Computed values

Q: What does DFT (PBEsol) give for the (11-20) surface of MgZn3O4 (P3m1) (4.9 Å thick)?
A: The surface energy γ is 1.2 J/m2.